Calculations on MnO₃Ra (P6₃/mmc) with DFT-HSE06 yield a volume of 14 Å³/atom.

Calculations on Ge₂Ru₂Sc (Pbcm) with DFT-r2SCAN yield a net moment of 0.0 μB/atom.

With DFT-r2SCAN, we obtain for the (191) surface of Hf2Ta6MoSn3 (Cccm) a surface energy of 1.9 J/m2.

Calculations on ScTe₃ (Cmcm) (spin-orbit: if heavy) with the bands' velocities (r2SCAN, with PBEsol's spin-orbit correction) yield a plasma energy in r2SCAN, with any correction for spin-orbit coupling of 5.79 eV.

With DFT-r2SCAN, we obtain for LuMoC2 (P63/mmc) a calculated band gap of 0.0 eV.

With phonons at Γ and the response to a field (r2SCAN), we obtain for AsHgP (Pna2₁) (temperature: 600, bands: hse06, carriers: holes, doping: 19) a static permittivity, as AMSET was given it of 18.0 and a polar phonon's effective energy of 9 meV.

Calculations on CaGa2Al2As4 (P-3m1) (temperature: 300) with Boltzmann equation in PET-MAD, on a structure that the potential relaxed and DFT didn't yield a mean lattice thermal conductivity at 300 K by the Boltzmann equation in a learned potential of 12.85 W/(m K), a lattice thermal conductivity in its best direction at 300 K by the Boltzmann equation in a learned potential of 15.30 W/(m K), a lattice thermal conductivity in its worst direction at 300 K by the Boltzmann equation in a learned potential of 7.96 W/(m K), a ratio of the best direction's lattice thermal conductivity to the worst's at 300 K by the Boltzmann equation in a learned potential of 1.92, a mean lattice thermal conductivity with one isotope of each element at 300 K by the Boltzmann equation in a learned potential of 13.05 W/(m K) and a mean width of the phonons, as a share of their frequency, at 300 K by the Boltzmann equation in a learned potential of 0.70 %.

Calculations on Rh3IrS6 (P-1) (temperature: 900, bands: hse06, carriers: holes, doping: 19) with r2SCAN's bands fitted to HSE06's (with spin-orbit coupling) yield a band gap of the bands used, in HSE06 with spin-orbit coupling of 1.19 eV.

Calculations on Ca₂NbO₆Zr (P2₁/c) with r2SCAN+rVV10, from the Fermi surface yield a mean plasma frequency of 0.57 eV.

With r2SCAN+rVV10, we obtain for Cl₂STh₂ (R3̄m) a ratio of the second-greatest to the greatest of the three principal plasma energies of 1, a share of sunlight that a flat surface absorbs of 48 %, a transmittance of daylight through a film 10 nm thick of 54 %, a plasmonic quality −ε1/ε2 at 633 nm of 0.02, a reflectance at 633 nm of 49 % and a contrast of the reflectance between polarisations at 633 nm of 4 points.

With AMSET without the carriers' screening of phonons (r2SCAN's bands fitted to HSE06's, with spin-orbit coupling), we obtain for LaP (P6₃/mmc) (temperature: 900, bands: hse06, carriers: electrons, doping: 19) a Seebeck coefficient with 10¹⁹ electrons per cm³ at 900 K by AMSET of -155 μV/K, a peak power factor with electrons at 900 K by AMSET of 19.6 μW/(cm K²), a peak power factor with electrons at 900 K by AMSET along the best axis of 28.0 μW/(cm K²) and a peak figure of merit with electrons at 900 K for an assumed lattice of 0.76.

Calculations on KLiSi₂ (I4₁/acd) with DFT-r2SCAN yield a density of 1.48 g/cm³, an energy above competing phases of 61 meV/atom and a cohesive energy of 3.07 eV/atom.

Calculations on CoCr₃O₁₂Rh (P1̄) with r2SCAN+U yield a largest atomic moment of 2.61 μB, a magnetisation of 0.19 T and a lead of parallel spins over the best other order of 5 meV per magnetic atom.

With r2SCAN+U, we obtain for Nb6V3O11 (P1) a calculated least direct gap of 0.71 eV.

Calculations on C₂MoTi (P6₃/mmc) (spin-orbit: if heavy) with DFT-r2SCAN yield a phonon-limited resistivity at 300 K along the best direction in r2SCAN, with any correction for spin-orbit coupling of 29.34 μΩ cm, a ratio of the highest to the lowest resistivity by direction in r2SCAN, with any correction for spin-orbit coupling of 1.50, a phonon-limited resistivity at 77 K by Ziman's formula of 1.92 μΩ cm, a rise of the phonon-limited resistivity with temperature at 300 K in r2SCAN, with any correction for spin-orbit coupling of 0.515 % per K, a Drude lifetime of the electrons at 300 K in r2SCAN, with any correction for spin-orbit coupling of 58.8 fs and a plasma energy in r2SCAN, with any correction for spin-orbit coupling of 1.59 eV.

Calculations on the Al₃₃Au₁₀Ga₂N₃₅ (0001) surface (P3m1) with DFT-r2SCAN yield a surface energy of 0.8 J/m2.

Calculations on Ta3Ru2 (Cmmm) with DFT-r2SCAN yield a bulk modulus of 254 GPa.

Calculations on BeN₂W (R3m) (temperature: 300) with DFT-r2SCAN yield a lattice thermal conductivity along c at 300 K by the Boltzmann equation in r2SCAN of 39.84 W/(m K).

Calculations on CdIn3SnP5 (C2221) (temperature: 300) with Boltzmann equation in r2SCAN+rVV10 yield a mean lattice thermal conductivity in r2SCAN with dispersion forces at 300 K of 24.3 W/(m K), a lattice thermal conductivity in its worst direction at 300 K by the Boltzmann equation in r2SCAN of 21.05 W/(m K), a ratio of the best direction's lattice thermal conductivity to the worst's at 300 K by the Boltzmann equation in r2SCAN of 1.24 and a mean width of the phonons, as a share of their frequency, at 300 K by the Boltzmann equation in r2SCAN of 0.34 %.

With DFT-PBEsol, we obtain for ScTi4N4 (I4/m) a density of 5.04 g/cm³, an energy above competing phases of 22 meV/atom and a states at Fermi level of 0.35 per eV per atom.

Calculations on the Co₃O₈Ti (010) surface (P2₁/c) with DFT-r2SCAN yield a surface energy of 1.3 J/m2.

Calculations on Ba₅N₁₀NbTi₂Zr₂ (P4) with r2SCAN+rVV10 yield a net moment of 0.0 μB/atom.

With DFT-HSE06, we obtain for CuAlGe2Si4As4 (C222) a calculated least direct gap of 0.40 eV and a density of 4.21 g/cm³.

With DFT-r2SCAN, we obtain for CN₃Zr₄ (P3m1) a shear modulus of 168 GPa and a Young's modulus of 411 GPa.